Calculated properties

Ba$_2$NiAg$_3$Si$_2$ [P3m1] by PBEsol → cell volume per atom 23 A^3/atom